- SrCaBa2Zr4O12 (I4/mmm): rigid-ion Morse (force field) (remark: doubtful: the cell and its end members may not have kept one structure) mixing energy relative to SrBaZr2O6 and CaBaZr2O6 in the P4/mmm structure 0.405 meV atom⁻¹